Calculated properties

With r2SCAN, we obtain for the (103) surface plane of ZnBi2 in P4_12_12 a specific surface energy of 0.32 J/m2.

With r2SCAN, we obtain for the (0001) surface plane of Ba2Pb in P6_3/mmc (remark: perhaps lowered by a distortion) a specific surface energy of 0.44 J/m2.